1. Zr6Co3RuSn6 (space group P-6, no. 174): r2SCAN meta-GGA cell volume per atom 19 Å³ per atom
2. ZrTi2V6Mn3 (space group Immm, no. 71): HSE06 hybrid DFT cell volume per atom 14 Å³ per atom
3. CdHg3Mg4S2Se6 (space group Cm, no. 8): r2SCAN meta-GGA cell volume per atom 27 Å³ per atom
4. Sc6Zn6Sn2Si (space group C2/m, no. 12): PET-OMat-S (machine-learned potential) cell volume per atom 19 Å³ per atom